Simulation summary

Formula & Theory & Result \\
\hline
LiF(100) deposited on KPrS2(10-14) & r2SCAN+rVV10 & work of separation 0.417 J m-2; shortest distance across the interface 2.52 Å; interface dipole barrier -0.624 eV \\
In0.875Ga0.125As/AlAs0.25Sb0.75 on GaSb(001) & HSE06+SOC & electron barrier from In0.875Ga0.125As into AlAs0.25Sb0.75 1.21 eV; hole barrier from In0.875Ga0.125As into AlAs0.25Sb0.75 -0.0495 eV; computed bandgap of In0.875Ga0.125As 0.218 eV; computed bandgap of AlAs0.25Sb0.75 1.38 eV \\
Ba/ZnS(001) interface & r2SCAN meta-GGA & γ_int -4.11 J m-2 \\
WSe2(0001) deposited on hexagonal BN(0001) & r2SCAN+rVV10 & work of separation 0.349 J m-2; shortest distance across the interface 3.48 Å; interface dipole barrier 0.220 eV \\